crystal & space group & case & theory & remark & result & experiment \\
\hline
Y-Ni-Ga compound Y₃Ni₆Ga₂ & Im-3m, no. 229 & - & r2SCAN & - & energy below which phonons contribute half of the electrical resistivity at 77 K 14 meV & - \\
calcium chromium ruthenium oxide Ca₂CrRuO₆ & P2₁/c, no. 14 & - & HSE06 & - & high-frequency dielectric constant 6.32; index of refraction 2.51; optical birefringence 0.033; electronic zero-frequency reflectivity R(0) 0.186; electronic polarizability 16.9 Å³ per formula unit & - \\
lanthanum copper tungsten oxide LaCuW₂O₈ & P-1, no. 2 & - & r2SCAN with spin–orbit coupling & The undoped crystal's own electrons and holes change the coefficient by 10 μV/K or more up to 10¹⁸ per cm³ at 900 K, and the second set's often at heavier doping and lower temperature too. Those values hang on the gap, and on giving electrons and holes the same relaxation time. r2SCAN usually makes a gap too narrow. HSE06 gives these bands a gap of 2.64 eV & intrinsic carrier conc. (T = 900 K) 1.9e+17 per cm³ & - \\
Lu₂Ge₂O₇ & P4₁2₁2, no. 92 & - & r2SCAN & - & first moment of the normalized lutetium partial phonon density of states 137 1/cm; first moment of the normalized germanium partial phonon density of states 305 1/cm; first moment of the normalized oxygen partial phonon density of states 464 1/cm & - \\
Ag₂Si₂O₅ & Pbcn, no. 60 & - & r2SCAN & - & dNN(Si–O) 1.60 Å; dNN(Ag–O) 2.28 Å & - \\
2H-Ag & - & - & r2SCAN & - & plasma frequency along the a axis 9.3 eV; plasma energy along the c axis 9.2 eV & Ag (Fm-3m): plasma energy 9.1 eV (Drude, interband term separate), plasma energy 9 eV \\
chalcopyrite CuGaTe₂ & - & n-type conduction & HSE06 with spin–orbit coupling & - & peak thermoelectric power factor per relaxation time at 300 K 13 ×10¹⁰ W/(m K² s); peak thermoelectric power factor per relaxation time at 600 K 42 ×10¹⁰ W/(m K² s); peak thermoelectric power factor per relaxation time at 900 K 70 ×10¹⁰ W/(m K² s) & - \\
LaBS₃ & Pna2₁, no. 33 & hole transport & r2SCAN with spin–orbit coupling & - & Seebeck coefficient α for a doping density of 1e+18/cm³ at 300 K 730 μV/K; Seebeck coefficient α for a doping density of 1e+19/cm³ at 300 K 532 μV/K; Seebeck coefficient α for a doping density of 1e+20/cm³ at 300 K 336 μV/K; Seebeck coefficient α for a doping density of 1e+21/cm³ at 300 K 150 μV/K & - \\
langasite-type Ba₃Ga₃NbSi₂O₁₄ & - & n-type conduction & HSE06 with spin–orbit coupling & - & Seebeck coefficient α for a doping density of 1e+18/cm³ at 600 K -688 μV/K; Seebeck coefficient α for a doping density of 1e+19/cm³ at 600 K -490 μV/K; Seebeck coefficient α for a doping density of 1e+20/cm³ at 600 K -295 μV/K; Seebeck coefficient α for a doping density of 1e+21/cm³ at 600 K -114 μV/K & - \\
Na3LiWO5 & P-1 & at 300 K & r2SCAN & - & lattice thermal conductivity (kL) 2.5 W/m-K; kL (no isotope scattering) 2.5 W/m-K; lattice contribution to the thermal conductivity with 100 nm grains 2.0 W/m-K; lattice thermal diffusivity αL 0.89 mm²/s; CV per unit volume 2.87 MJ/(m³ K); heat-capacity-weighted phonon–phonon linewidth in per cent of frequency 3.6 & - \\
SrSeO3 & Pnma & holes & r2SCAN with spin–orbit coupling & - & peak thermoelectric power factor per relaxation time at 300 K 19 ×10¹⁰ W/(m K² s); peak thermoelectric power factor per relaxation time at 600 K 32 ×10¹⁰ W/(m K² s); peak thermoelectric power factor per relaxation time at 900 K 37 ×10¹⁰ W/(m K² s) & - \\
I-Cu₂WS₄ & I-42m, no. 121 & - & r2SCAN with spin–orbit coupling & - & undoped thermopower at 900 K with ∇T along a 425 μV/K; undoped c-axis Seebeck coefficient at 900 K 318 μV/K & - \\